Computed values

Q: What does r2SCAN+rVV10 give for N4 Sc2 Se1 Si2 (Pbca)?
A: The ΔE$_f$ is -1.64 eV atom⁻¹.